Computed values

Crystal  Symmetry  Functional  Fe RMS displacement per axis at 298 K [angstrom]  Si RMS displacement per axis at 298 K [angstrom]
Fe3Si  Fm-3m  r²SCAN  0.078  0.091